compound  system  method  total spin population on the Ag atoms [electrons]  total spin population on the In atoms [electrons]  total spin population on the O atoms [electrons]
bixbyite In2O3  Ag incorporated on the In sublattice, q = -1, S = 1/2, 6-fold coordinated In site with a mean O–In distance of 2.19 Å, approximate C2 symmetry  HSE06  0.51  -0.01  0.49